Computed values

r²SCAN run on B6P5As (Cm, no. 8), Si at the P position (site 5 of 5), x_Si = 20% finished: lattice parameter along the a axis = 10.83 Å, lattice parameter b = 3.215 Å, lattice parameter c = 9.266 Å, ⟨dNN⟩ (dopant site, 4-fold coordination) = 2.042 Å, volumetric strain based on volume per atom = 1.458 %